LAK run on CdSn2O2Br2, N_O in a sheet, 25% N finished: work function = 5.73 eV
PBEsol run on Pb8Sn2Se6Te3S (Pm) finished: energy of mixing from Pb4SnSe3Te2 and Pb4SnSe3S2 in the R3m structure = 6.612 meV/atom
PBEsol run on tetragonal Zr4NiSn (#124), V_Ni⁰, 24-atom cell, from the pure elements finished: defect formation energy = 2.07 eV
WC run on monoclinic Ni3Zn2O8 (#12), S_O (next to 3 Ni), 6.25% S finished: net spin moment of the cell = 2 μB, largest spin moment on one atom = 0.449 μB
r2SCAN run on tetragonal Ti6CoCu(100) (#139), 4.2 Å film finished: mean distance to the nearest neighbour = 2.453 Å, distance between the film's outermost nuclei = 2.276 Å, shortest distance between two atoms = 2.272 Å
r2SCAN run on monoclinic InAl2Sb3(010) (#9), 20.0 Å film finished: electron affinity = 3.93 eV
LDA run on GdAl, (110) film, about 8 Å thick finished: net moment = 3.64 μB/atom
PBEsol run on orthorhombic Ti2B3 (#63), B_i⁰, 50-atom cell, B-rich finished: defect formation energy = 2.66 eV
HSE06 run on orthorhombic VMo2TaS8 (#25), In_Mo (site 2 of 2), 1 in 4 (remark: doubtful: it includes the strain energy of another functional's geometry) finished: substitution energy = 4.31 eV
r2SCAN run on tetragonal Mg3Zr (#123), Mg_Zr⁰, 32-atom cell finished: density of states within about 0.4 eV of the Fermi level = 0.573 states/eV per atom
PBEsol run on tetragonal Ti5Se4 (#87), Ta_Ti (12-fold site), 1 in 15 finished: substitution energy = 0.49 eV
PBEsol+SOC run on cubic UPdCu4 (#216), V_U⁰, 24-atom cell (remark: doubtful: the moment doesn't fit the electron count, so bands are partly filled on this k-mesh) finished: calculated gap between filled and empty levels = 0.000 eV
PBEsol run on V2IrTe6 (C2/m) finished: volume = 23.5 Å³/atom
r2SCAN run on ScBiS2, (010)-oriented film, about 7 Å thick ({11-20} on the underlying hexagonal axes), with La for the outermost Sc (remark: doubtful: the cells may differ in a second way, such as a distortion that only some of them made, so their differences needn't come from the stated change) finished: electron affinity = 2.62 eV
r2SCAN run on trigonal MgYCuP2(11-20) (#156), 12.0 Å film finished: electron affinity = 3.11 eV
PBEsol run on rhombohedral Cd4S3Te(11-20) (#160), 6.3 Å film finished: electron affinity = 4.05 eV
r2SCAN run on orthorhombic MgScPt (#62) finished: calculated band gap = 0.00 eV
HSE06 run on orthorhombic ZrMoSi(010) (#62), 5.2 Å film finished: work function = 3.98 eV
HSE06 run on hexagonal FrMnBr3 (#194) (remark: not the ground state) finished: calculated widest gap near the Fermi level = 3.937 eV, calculated gap between filled and empty levels = 3.937 eV, largest spin moment on one atom = 4.660 μB
HSE06+D3(BJ) run on Zr3NbTe8 (R-3m), sheet, 1 layer finished: calculated band gap = 0.00 eV
BEEF-vdW run on tetragonal Cu6MnWSe8 (#115), Bi_Se (next to 3 Cu and 1 Mn), 1 in 16 finished: net spin moment of the cell = 5.001 μB, largest spin moment on one atom = 3.137 μB
HISS+SOC run on NaRaIrH6 (F-43m), (110) surface, 11.2 Å film finished: calculated smallest direct gap = 4.310 eV
HSE06 run on InGa4Bi (F-43m) finished: density of states within about 0.4 eV of the Fermi level = 0.424 states/eV per atom
HSE06 run on Ca2Pd2Bi, (100)-oriented film, about 8 Å thick (on the ordered crystal's own axes), with Ba for the outermost Ca (remark: doubtful) finished: density of states within about 0.2 eV of the Fermi level = 0.291 states/eV per atom
HSE06 run on stannite-type Cu2HgSiTe4, Pb_Cu, 1 in 10 finished: calculated widest gap near the Fermi level = 0.626 eV, calculated gap between filled and empty levels = 0.000 eV
r2SCAN+D3(BJ) run on cubic CsB3H3 (#225), V_Cs⁰, 28-atom cell, from the pure elements (remark: doubtful: it includes the strain energy of another functional's geometry) finished: defect formation energy = 4.69 eV
rVV10 run on Pt3TiTeSe7 (Cm), sheet, 1 layer finished: cleavage energy = 0.45 J/m2
r2SCAN run on tetragonal LaYGa2(110) (#123), 15.3 Å film finished: calculated band gap = 0.00 eV
PET-OMat-S (machine-learned potential) run on β-ZnP2 (P21/c) finished: energy of formation = -0.26 eV/atom; vs observed: ZnP2 (tetragonal, P41212): formation enthalpy -101.7 kJ/mol (298 K)
HSE06 run on CaZn2GaAl, (100)-oriented film, about 10 Å thick ({100} on the underlying tetragonal axes) finished: density of states within about 0.2 eV of the Fermi level = 0.330 states/eV per atom
LAK run on tetragonal Ti5S4 (#87) finished: density of states within about 0.4 eV of the Fermi level = 0.715 states/eV per atom
PBEsol run on tetragonal Mo3Cr4(110) (#139), 8.4 Å film finished: surface energy = 3.11 J/m2